DFT results

compound; space group; theory; result; measured
BaAg4Al6; P-6m2; phonons alone in PBEsol, at 300 K; electronic mean free path ℓ at T = 300 K 12.8 nm; -
PtZr₆Sb₂; No. 189; phonons alone in PBEsol, at 300 K; electronic mean free path ℓ at T = 300 K 4.4 nm; -
Ga₈Ag₃Mg₃; No. 71; phonons alone in r2SCAN, at 300 K; electronic mean free path ℓ at T = 300 K 10.9 nm; -
Zr4RhGa; I422; phonons alone in PBEsol, at 300 K; electronic mean free path ℓ at T = 300 K 2.3 nm; -
Cu₂Nb; No. 191; phonons alone in PBEsol, at 300 K; electronic mean free path ℓ at T = 300 K 15.7 nm; -
SmPdGa; Pnma; phonons alone in r2SCAN, at 300 K; "electronic mean free path ℓ at T = 300 K 3.36 nm; r2SCAN electron-phonon resistivity at 300 K, SOC-corrected where applicable 61.21 μΩ-cm"; -
Zr₂Si; No. 140; phonons alone in r2SCAN, at 300 K; "electronic mean free path ℓ at T = 300 K 9.9 nm; electron-phonon resistivity ρe-ph at T = 300 K 20.45 μΩ-cm"; resistivity 49.4 μΩ cm (tetragonal)
Al₄ZnNi; No. 141; phonons alone in r2SCAN, at 300 K; "electronic mean free path ℓ at T = 300 K 17.3 nm; electron-phonon resistivity ρe-ph at T = 300 K 6.46 μΩ-cm"; -